formula  space group  method  result
CsTlO<sub>2</sub>  R-3m  HSE06 hybrid DFT  computed VBM–CBM gap 2.09 eV
Cs<sub>2</sub>AlF<sub>5</sub>  P4/mmm  AFQMC  cohesion energy 4.675 eV/atom